First-principles data

When CuFe2GeC2O4F12 (space group C2/c) is calculated with r²SCAN+rVV10 (remark: the magnetic order is undecided), the magnetization M is 0.0 μ_B/atom.
We ran DFT (r2SCAN) on Zr2Cr3Si5 (space group Fmmm) and found that its magnetization M is 0.4 μ_B/atom.
We ran DFT (r2SCAN) on Fe4Be21B3 (space group R-3m) (remark: the magnetic order is undecided) and found that its magnetization M is 0.1 μ_B/atom.
We ran DFT (r2SCAN) on HfMnNiZn2Ge4 (space group P4/nmm) and found that its magnetization M is 0.0 μ_B/atom.
We ran r²SCAN+U on CoGa2O5 (space group Pnnm) and found that its magnetization M is 0.0 μ_B/atom.
When La2WO5(O2) (space group I4/mcm) is calculated with r²SCAN+rVV10, the magnetization M is 0.0 μ_B/atom.
We ran DFT (r2SCAN) on Ni2Pt3 (space group Immm) and found that its magnetization M is 0.6 μ_B/atom.
When Ti2AuGa (space group P4/mmm) is calculated with DFT (r2SCAN) (remark: the magnetic order is undecided), the magnetization M is 0.5 μ_B/atom.